The reaction MoCl5 → MoCl4* + Cl* on hydroxylated monoclinic HfO₂(1̄11) surface with 2.3 terminal and 2.3 bridging OH groups per nm² (slab cell with a surface area of 1.31 nm²) was studied in r²SCAN+rVV10 (remark: not checked against measurements; other bonds change too), where its energy change of reaction from isolated reactants to adsorbed products equals -3.80 eV.
Within HSE06-D3(BJ)//r²SCAN+rVV10, the reaction [C2H3O2]* + CoCp(CO)2 → [C2H3O2]Co(C5H5)(CO)* + CO (CoCp(CO)2 = dicarbonyl(cyclopentadienyl)cobalt) at a full inhibitor layer of acetic acid (bound by AcOH + OH* → C2H3O2* + H2O; 3.4 per nm²) on amorphous SiO₂ film surface with an areal OH density of 4.1/nm² (slab cell with a surface area of 1.45 nm²) (remark: not checked against measurements; one patch of a glass that a learned potential made; the slab has a lower form) is found to have an energy change of reaction from isolated reactants to adsorbed products of 1.11 eV and a ΔE, separated reactants → separated products of 1.31 eV.